Computed values

lead iron tin oxide (PbFe₂SnO₆) (space group P4/mmm) by DFT-LDA (remark: doubtful: it includes the strain energy of another functional's geometry) => formation energy per atom -1.35 eV per atom
scandium aluminum nitride (Sc₂AlN₃) (space group I-4m2) by GGA-PBEsol => formation energy per atom -1.54 eV per atom
GeSSe, two-dimensional (2D) nanosheet by PET-OMat-S+D3(BJ) (machine-learned potential) => formation energy per atom -0.16 eV per atom
BiSb₃Se₂Te₄ (space group Imm2) by MACE-MPA-0 (machine-learned potential) => formation energy per atom -0.04 eV per atom
Hf₅C₂N₃ (space group R-3m) by GGA-PBEsol => formation energy per atom -1.63 eV per atom
wurtzite zinc monosulfide by PBE+D3(BJ) (remark: doubtful: it includes the strain energy of another functional's geometry) => formation energy per atom -0.88 eV per atom [expt.: ZnS (phase not stated): formation enthalpy = -206 kJ/mol, or -1.07 eV/atom (298 K)]
BaMgHfZrO6 (space group I-4) by MACE-MPA-0 (machine-learned potential) => formation energy per atom -3.20 eV per atom
Ge₂As₂O₅ (space group P-3m1) by DFT-LDA (remark: doubtful: it includes the strain energy of another functional's geometry) => formation energy per atom -0.89 eV per atom
ordered In₀.₇₅Ga₀.₂₅S (space group Cm) by PET-OMAD-S+D3(BJ) (machine-learned potential) => formation energy per atom -0.61 eV per atom
Na₃ScF₂Cl₄ (space group I4/mmm) by PET-MAD-S 1.6 (machine-learned potential) => formation energy per atom -2.54 eV per atom
tungsten carbide (W₆C₅) (space group C2/m) by GGA-PBE => formation energy per atom 0.09 eV per atom
InGa₃P₂Sb₂ (space group R3m) by r²SCAN => formation energy per atom -0.30 eV per atom